Simulation summary

Formula	Case	Method	Remark	Average first-shell distance around sulfur [Å]	Shortest S nearest-neighbor distance [Å]	Maximum nearest-neighbour distance of S [Å]	S off-center displacement [Å]	Mean undoped-host bond length at the substitution site [Å]	Mean Δa/a_0 (free cell) [%]
3C-SiC (space group F-43m) doped with 3.0×10²¹ cm⁻³ S occupying 6.25% of the Si sites	ordered doping, neutral 3m-symmetry centers, lattice parameters constrained to those of the undoped r2SCAN crystal	r²SCAN	not checked against measurements; another form is close in energy, and other methods may prefer it	1.992	1.808	2.543	0.55	1.887	0.194